DFT results

When FeMoF<sub>6</sub> (No. 74) (transition: either) is calculated with HSE06 fit to orders, Monte Carlo, the ordering temperature by the fit to orders in HSE06 is 87 K.